Simulation summary

1T-HfSe2, 2D slab, 2-layer stack
functional: HSE06@PBE
ionization potential (IP): 5.88 eV

ZnGeN2(11-20) (R3m, rhombohedral), t_film = 4.8 Å
functional: GGA-PBEsol
ionization potential (IP): 5.63 eV

GeSn2S3Se3 (Cm, monoclinic), 2D slab, 1 ML
functional: PBE0@PBE
remark: doubtful
ionization potential (IP): 6.74 eV

CdS, (11-20) film, about 8 Å thick, with Te for the outermost S
functional: HSE06@PBE
ionization potential (IP): 6.22 eV

AlBN2(0 1 0) (Pmc21, orthorhombic), t_film = 20.1 Å
functional: HSE06
ionization potential (IP): 6.04 eV

NaC(1 1 0) (I41/acd, tetragonal), t_film = 7.2 Å
functional: GGA-PBE
ionization potential (IP): 4.91 eV

tetragonal SiS2 (I-42d), (110) surface, 5.7 Å film
functional: r²SCAN
ionization potential (IP): 7.02 eV

Mg2SnO4(1 0 0) (Pbam, orthorhombic), t_film = 10.4 Å
functional: PBEsol+D3
ionization potential (IP): 6.47 eV

NiPO3 (C2/m), sheet, 2 layers
functional: LDA
remark: not the ground state
ionization potential (IP): 7.27 eV

α-PbO2-type TiO2(0 1 0), t_film = 5.6 Å
functional: r²SCAN
ionization potential (IP): 7.68 eV
observed: TiO2 (anatase, I41/amd): ionisation energy = 7.3 eV (valence band maximum relative to vacuum)

Al4P3As(11-20) (R3m, rhombohedral), t_film = 3.9 Å
functional: HSE06+D3(BJ)
ionization potential (IP): 6.44 eV

TiPdSi2(0 1 0) (Pmc21, orthorhombic), t_film = 4.8 Å
functional: GGA-PBE
ionization potential (IP): 4.68 eV

Mg2SSe(11-20) (R-3m, rhombohedral), t_film = 3.8 Å
functional: HSE06@PBE
ionization potential (IP): 5.99 eV

wurtzite ZnSe (P63mc), (10-10) surface, 6.9 Å film
functional: LDA
ionization potential (IP): 5.68 eV
observed: ZnSe (F-43m): ionisation energy = 6.76 eV

Bi2InSbS2Te4, 2D slab
functional: LDA
remark: doubtful
ionization potential (IP): 5.28 eV

Al2PAs(11-20) (R3m, rhombohedral), t_film = 17.7 Å
functional: LDA
ionization potential (IP): 5.64 eV

GaAlSb2(11-20) (R3m, rhombohedral), t_film = 8.8 Å
functional: RPBE
ionization potential (IP): 4.63 eV

2H-AlP(10-10), t_film = 10.0 Å
functional: LDA
ionization potential (IP): 5.84 eV

KAlTe2(1 0 1) (I4/mcm, tetragonal), t_film = 10.7 Å
functional: GGA-PBEsol
ionization potential (IP): 4.78 eV

AlBiO3(11-20) (R-3, rhombohedral), t_film = 10.1 Å
functional: GGA-PBEsol
ionization potential (IP): 5.85 eV

δ-GaSe (P63mc), sheet, 1 layer
functional: HSE06@PBE
ionization potential (IP): 6.24 eV
observed: GaSe (phase not stated): ionisation energy = 5.4 eV

InSb-I(1 1 0), t_film = 9.2 Å
functional: HSE06
ionization potential (IP): 4.94 eV
observed: ionisation energy = 4.77 eV (single crystal, (110) face, 300 K, p-type, 5e14 cm-3, photoelectric emission)

YScInN3(11-20) (P3m1, trigonal), t_film = 5.0 Å
functional: GGA-PBE
ionization potential (IP): 3.58 eV

thortveitite-type Mg2As2O7(1 1 0) (C2/m, monoclinic), t_film = 10.3 Å
functional: r²SCAN
remark: doubtful: the cells may differ in a second way, such as a distortion that only some of them made, so their differences needn't come from the stated change
ionization potential (IP): 8.04 eV

Sc2Sb2SeS2Te3, 2D slab
functional: r²SCAN
remark: doubtful
ionization potential (IP): 5.60 eV

Na2MnCl4 (Pbam), (010) surface, 6.0 Å film
functional: revPBE
ionization potential (IP): 5.22 eV

Bi2NbVO8 (I-4m2), (100) surface, 3.7 Å film
functional: LDA+U
ionization potential (IP): 7.45 eV

In3PAs2(0 1 0) (Imm2, orthorhombic), t_film = 12.7 Å
functional: HSE06
ionization potential (IP): 5.32 eV

MgGeSi2O6 (R3, rhombohedral), 2D slab, 2-layer stack
functional: MS2
remark: doubtful
ionization potential (IP): 3.09 eV

Cd3SSeTe (Imm2), (100) surface, 8.9 Å film
functional: GGA-PBE
ionization potential (IP): 5.43 eV

MgSiO3, (100) film, about 12 Å thick (on the ordered crystal's own axes), with Se for the outermost O
functional: vdW-DF-C09
ionization potential (IP): 4.16 eV

α-LiBO2(0 1 0), t_film = 4.4 Å
functional: HSE06@PBE
ionization potential (IP): 8.74 eV